PBEsol+DMFT run on Sc₆Ru₄FeCo (space group P4/mmm), m/n superlattice, m = 1, n = 1 finished: max. long-lived d moment (PM state) = 1.125 μB, largest instantaneous d-shell magnetic moment = 1.952 μB, mass enhancement m*/m = 1.693
PBEsol+DMFT run on K₂NbCl₂Br₄ (space group C2/m) finished: max. long-lived d moment (PM state) = 0.940 μB, largest instantaneous d-shell magnetic moment = 1.646 μB
PBEsol+DMFT run on RuWO4 (space group Cmmm), 1 + 1 superlattice finished: max. long-lived d moment (PM state) = 0.291 μB, largest instantaneous d-shell magnetic moment = 1.346 μB, mass enhancement m*/m = 1.348
PBEsol+DMFT run on ordered ScMnSi₀.₇₅Ge₀.₂₅ (space group Pm) finished: max. long-lived d moment (PM state) = 3.016 μB, largest instantaneous d-shell magnetic moment = 3.307 μB
PBEsol+DMFT run on MnCu₂Ag₂ZnAl₂ (space group P4mm), m/n superlattice, m = 1, n = 1 finished: max. long-lived d moment (PM state) = 3.350 μB, largest instantaneous d-shell magnetic moment = 3.515 μB
PBEsol+DMFT run on Fe₂PtPdGe₂ (space group P4mm) finished: max. long-lived d moment (PM state) = 1.674 μB, largest instantaneous d-shell magnetic moment = 2.226 μB, mass enhancement m*/m = 3.798
PBEsol+DMFT run on TaCoNiAl (space group F4̄3m), m/n superlattice, m = 1, n = 1 finished: max. long-lived d moment (PM state) = 0.365 μB, largest instantaneous d-shell magnetic moment = 1.441 μB, mass enhancement m*/m = 1.408
PBEsol+DMFT run on Pt₂Rh₂CuAl₃ (space group Pmmm), m/n superlattice, m = 1, n = 1 finished: max. long-lived d moment (PM state) = 0.035 μB, largest instantaneous d-shell magnetic moment = 1.117 μB, mass enhancement m*/m = 1.047
PBEsol+DMFT run on HfFeIrAl (space group F4̄3m) finished: max. long-lived d moment (PM state) = 0.097 μB, largest instantaneous d-shell magnetic moment = 1.617 μB
PBEsol+DMFT run on Pd₂S (space group P6₃/mmc) finished: max. long-lived d moment (PM state) = 0.048 μB, largest instantaneous d-shell magnetic moment = 0.827 μB, mass enhancement m*/m = 1.091
PBEsol+DMFT run on HfNbCr₄ (space group F4̄3m) finished: max. long-lived d moment (PM state) = 0.191 μB, largest instantaneous d-shell magnetic moment = 2.015 μB, mass enhancement m*/m = 1.243
PBEsol+DMFT run on Fe₂CoPt₂Ni (space group P4mm) finished: max. long-lived d moment (PM state) = 2.499 μB, largest instantaneous d-shell magnetic moment = 2.767 μB
PBEsol+DMFT run on HfCoNiSi₃ (space group R3m) finished: max. long-lived d moment (PM state) = 0.043 μB, largest instantaneous d-shell magnetic moment = 1.321 μB, mass enhancement m*/m = 1.068
PBEsol+DMFT run on ordered Hf₀.₅Ti₀.₅Ge₂ (space group Amm2) finished: max. long-lived d moment (PM state) = 0.068 μB, largest instantaneous d-shell magnetic moment = 1.628 μB, mass enhancement m*/m = 1.070
PBEsol+DMFT run on NbMo₂Co₃ (space group P6̄m2) finished: max. long-lived d moment (PM state) = 0.381 μB, largest instantaneous d-shell magnetic moment = 1.765 μB, mass enhancement m*/m = 1.569
PBEsol+DMFT run on 1T-CrTe₂ (space group P3̄m1) finished: max. long-lived d moment (PM state) = 3.193 μB, largest instantaneous d-shell magnetic moment = 3.447 μB